First-principles data

Crystal & Case & Functional & Remark & Result \\
\hline
(Ca, Ge)-codoped w-AlN with Ca on 16.7% and Ge on 16.7% of cation sites & cell and ions relaxed to zero stress, single Al$_{32}$Ca$_8$Ge$_8$N$_{48}$ SQS cell & r2SCAN+rVV10 & - & effective coordination of Al atoms 3.8; average length of bonds to Al 1.898 Å; effective coordination of Ca atoms 4.0; average length of bonds to Ca 2.257 Å; effective coordination of Ge atoms 3.8; average length of bonds to Ge 1.878 Å \\
sphalerite-type AlN with B occupying 6.25% of the cation sublattice & cell and ions relaxed to zero stress, single Al$_{45}$B$_3$N$_{48}$ SQS cell & r2SCAN+rVV10 & - & effective coordination of Al atoms 4.0; average length of bonds to Al 1.885 Å; effective coordination of B atoms 3.9; average length of bonds to B 1.667 Å; effective coordination of N atoms 3.9; average length of bonds to N 1.862 Å \\
(Mg, V)-codoped w-AlN with Mg on 4.17% and V on 2.08% of cation sites & cell and ions relaxed to zero stress, single Al$_{45}$Mg$_2$VN$_{48}$ SQS cell & r2SCAN+rVV10 & - & effective coordination of Al atoms 4.0; average length of bonds to Al 1.889 Å; effective coordination of Mg atoms 4.0; average length of bonds to Mg 2.032 Å; effective coordination of V atoms 4.0; average length of bonds to V 1.824 Å \\
antipolar Hf$_{0.5}$Zr$_{0.5}$O$_2$ (orthorhombic, Pbca, No. 61) with cation-site occupancies of 12.5% Al and 6.25% Si and a compensating O-site vacancy fraction of 3.12% & cell and ions relaxed to zero stress, single Hf$_{13}$Zr$_{13}$Al$_4$Si$_2$O$_{62}$ SQS cell & r2SCAN+rVV10 & - & effective coordination of Al atoms 5.1; average length of bonds to Al 1.901 Å; effective coordination of Hf atoms 6.7; average length of bonds to Hf 2.128 Å; effective coordination of Zr atoms 6.4; average length of bonds to Zr 2.132 Å \\
zinc-blende-type AlN alloyed with Ca and V at cation fractions of 33.3% and 16.7%, respectively & cell and ions relaxed to zero stress, single Al$_{24}$Ca$_{16}$V$_8$N$_{48}$ SQS cell & r2SCAN+rVV10 & - & effective coordination of Al atoms 3.8; average length of bonds to Al 1.906 Å; effective coordination of V atoms 3.6; average length of bonds to V 1.806 Å; effective coordination of Ca atoms 3.9; average length of bonds to Ca 2.297 Å \\
P42/nmc-phase HfO$_2$ whose cation sites are 12.5% Al and whose O sites are 3.12% vacant, the vacancies compensating the dopant & epitaxially strained to the (001) plane of the polar phase at +2% biaxial strain, in its own lowest-energy orientation, single Hf$_{28}$Al$_4$O$_{62}$ SQS & r2SCAN+rVV10 & the tetragonal cell is distorted, and is tetragonal only on average & effective coordination of Al atoms 4.2; average length of bonds to Al 1.806 Å; effective coordination of Hf atoms 6.2; average length of bonds to Hf 2.122 Å; effective coordination of O atoms 2.9; average length of bonds to O 2.069 Å \\
wurtzite AlN containing 41.7 at.% scandium relative to total cations & (0001) thin film under -2% biaxial strain, one quasirandom Al$_{28}$Sc$_{20}$N$_{48}$ supercell & r2SCAN+rVV10 & - & effective coordination of Al atoms 4.0; average length of bonds to Al 1.901 Å; effective coordination of Sc atoms 4.0; average length of bonds to Sc 2.061 Å; effective coordination of N atoms 3.8; average length of bonds to N 1.950 Å \\
wurtzite Al0.83Sc0.17N with In on 16.7% of the cation sites & stress-free, one quasi-random Al32Sc8In8N48 cell & r2SCAN+rVV10 & - & effective coordination of Al atoms 4.0; average length of bonds to Al 1.907 Å; effective coordination of In atoms 4.0; average length of bonds to In 2.125 Å; effective coordination of Sc atoms 4.0; average length of bonds to Sc 2.077 Å \\
(Zn, Zr)-codoped w-AlN with Zn on 16.7% and Zr on 16.7% of cation sites & (0001) thin film under -1% biaxial strain, one quasirandom Al$_{32}$Zn$_8$Zr$_8$N$_{48}$ supercell & r2SCAN+rVV10 & - & effective coordination of Al atoms 3.9; average length of bonds to Al 1.891 Å; effective coordination of Zn atoms 3.9; average length of bonds to Zn 2.028 Å; effective coordination of Zr atoms 4.0; average length of bonds to Zr 2.056 Å \\
P21/c HfO$_2$ with 6.25% of the cations replaced by Al, charge-balanced by O vacancies at 1.56% site concentration & epitaxially strained to the (001) plane of the polar phase at 0% biaxial strain, in its own lowest-energy orientation, single Hf$_{30}$Al$_2$O$_{63}$ SQS & r2SCAN+rVV10 & - & effective coordination of Al atoms 5.2; average length of bonds to Al 1.927 Å; effective coordination of Hf atoms 6.6; average length of bonds to Hf 2.118 Å; effective coordination of O atoms 3.3; average length of bonds to O 2.106 Å \\
halite-type Al$_{0.83}$Sc$_{0.17}$N with gadolinium replacing 4.17% of the host cations & cell and ions relaxed to zero stress, single Al$_{38}$Sc$_8$Gd$_2$N$_{48}$ SQS cell & r2SCAN+rVV10 & - & effective coordination of Al atoms 5.8; average length of bonds to Al 2.060 Å; effective coordination of Sc atoms 5.8; average length of bonds to Sc 2.148 Å; effective coordination of Gd atoms 5.9; average length of bonds to Gd 2.235 Å \\
wurtzite AlN containing 25 at.% indium relative to total cations & cell and ions relaxed to zero stress, single Al$_{36}$In$_{12}$N$_{48}$ SQS cell & r2SCAN+rVV10 & - & effective coordination of Al atoms 4.0; average length of bonds to Al 1.904 Å; effective coordination of In atoms 4.0; average length of bonds to In 2.124 Å; effective coordination of N atoms 3.7; average length of bonds to N 1.933 Å \\
antipolar orthorhombic (Pbca) ZrO2 with Al on 6.25% of the cation sites and compensating vacancies on 1.56% of the O sites & clamped to the polar phase's (111) plane at +1% biaxial strain, in its own lowest orientation, one quasi-random Zr30Al2O63 cell & r2SCAN+rVV10 & - & effective coordination of Al atoms 4.8; average length of bonds to Al 1.911 Å; effective coordination of Zr atoms 6.7; average length of bonds to Zr 2.153 Å; effective coordination of O atoms 3.3; average length of bonds to O 2.133 Å \\
layered hexagonal Al$_{0.75}$Sc$_{0.25}$N doped with 2.08 cat% Gd, held flat & cell and ions relaxed to zero stress, single Al$_{35}$Sc$_{12}$GdN$_{48}$ SQS cell & r2SCAN+rVV10 & - & effective coordination of Al atoms 4.6; average length of bonds to Al 1.972 Å; effective coordination of Sc atoms 4.8; average length of bonds to Sc 2.105 Å; effective coordination of Gd atoms 4.9; average length of bonds to Gd 2.221 Å \\
(Mg, Hf)-codoped w-AlN with Mg on 16.7% and Hf on 16.7% of cation sites & (0001) thin film under -3% biaxial strain, one quasirandom Al$_{32}$Mg$_8$Hf$_8$N$_{48}$ supercell & r2SCAN+rVV10 & - & effective coordination of Al atoms 3.9; average length of bonds to Al 1.879 Å; effective coordination of Mg atoms 3.9; average length of bonds to Mg 2.030 Å; effective coordination of Hf atoms 3.9; average length of bonds to Hf 2.021 Å \\
Al+Ta co-substituted HfO$_2$ with the tetragonal P42/nmc structure (cation-site fractions: 3.12% Al, 3.12% Ta) & cell and ions relaxed to zero stress, single Hf$_{30}$AlTaO$_{64}$ SQS cell & r2SCAN+rVV10 & the tetragonal cell is distorted, and is tetragonal only on average & effective coordination of Al atoms 4.0; average length of bonds to Al 1.813 Å; effective coordination of Hf atoms 6.4; average length of bonds to Hf 2.122 Å; effective coordination of Ta atoms 5.4; average length of bonds to Ta 1.976 Å \\
wurtzite Al$_{0.75}$Sc$_{0.25}$N containing 8.33 at.% gallium relative to total cations & (0001) thin film under -1% biaxial strain, one quasirandom Al$_{32}$Sc$_{12}$Ga$_4$N$_{48}$ supercell & r2SCAN+rVV10 & - & effective coordination of Al atoms 4.0; average length of bonds to Al 1.894 Å; effective coordination of Ga atoms 4.0; average length of bonds to Ga 1.949 Å; effective coordination of Sc atoms 4.0; average length of bonds to Sc 2.063 Å \\
layered hexagonal (held flat) AlN with Mg on 16.7% of the cation sites and Ti on 16.7% of the cation sites & stress-free, one quasi-random Al32Mg8Ti8N48 cell & r2SCAN+rVV10 & - & effective coordination of Al atoms 4.6; average length of bonds to Al 1.957 Å; effective coordination of Mg atoms 4.9; average length of bonds to Mg 2.077 Å; effective coordination of Ti atoms 4.7; average length of bonds to Ti 1.980 Å \\
(In, Y)-codoped w-AlN with In on 4.17% and Y on 4.17% of cation sites & cell and ions relaxed to zero stress, single Al$_{44}$In$_2$Y$_2$N$_{48}$ SQS cell & r2SCAN+rVV10 & - & effective coordination of Al atoms 4.0; average length of bonds to Al 1.897 Å; effective coordination of In atoms 4.0; average length of bonds to In 2.114 Å; effective coordination of Y atoms 4.0; average length of bonds to Y 2.183 Å \\
(Mg, Si)-codoped w-Al$_{0.75}$Sc$_{0.25}$N with Mg on 2.08% and Si on 2.08% of cation sites & cell and ions relaxed to zero stress, single Al$_{34}$Sc$_{12}$SiMgN$_{48}$ SQS cell & r2SCAN+rVV10 & - & effective coordination of Al atoms 4.0; average length of bonds to Al 1.901 Å; effective coordination of Sc atoms 4.0; average length of bonds to Sc 2.072 Å; effective coordination of Mg atoms 4.0; average length of bonds to Mg 2.054 Å \\
layered hexagonal (held flat) AlN with B on 4.17% of the cation sites & clamped to the wurtzite phase's (0001) plane at +2% biaxial strain, one quasi-random Al46B2N48 cell & r2SCAN+rVV10 & - & effective coordination of Al atoms 3.9; average length of bonds to Al 1.867 Å; effective coordination of B atoms 3.0; average length of bonds to B 1.530 Å; effective coordination of N atoms 3.6; average length of bonds to N 1.831 Å \\
(Ca, Zr)-codoped w-AlN with Ca on 4.17% and Zr on 4.17% of cation sites & cell and ions relaxed to zero stress, single Al$_{44}$Ca$_2$Zr$_2$N$_{48}$ SQS cell & r2SCAN+rVV10 & - & effective coordination of Al atoms 4.0; average length of bonds to Al 1.896 Å; effective coordination of Ca atoms 4.0; average length of bonds to Ca 2.232 Å; effective coordination of Zr atoms 4.0; average length of bonds to Zr 2.055 Å \\
halite-type Al$_{0.75}$Sc$_{0.25}$N with gallium replacing 16.7% of the host cations & cell and ions relaxed to zero stress, single Al$_{28}$Sc$_{12}$Ga$_8$N$_{48}$ SQS cell & r2SCAN+rVV10 & - & effective coordination of Al atoms 5.9; average length of bonds to Al 2.060 Å; effective coordination of Sc atoms 5.9; average length of bonds to Sc 2.162 Å; effective coordination of Ga atoms 5.9; average length of bonds to Ga 2.106 Å \\
layered hexagonal AlN doped with 2.08 cat% B, held flat & cell and ions relaxed to zero stress, single Al$_{47}$BN$_{48}$ SQS cell & r2SCAN+rVV10 & - & effective coordination of Al atoms 4.6; average length of bonds to Al 1.940 Å; effective coordination of B atoms 3.0; average length of bonds to B 1.595 Å; effective coordination of N atoms 4.5; average length of bonds to N 1.925 Å \\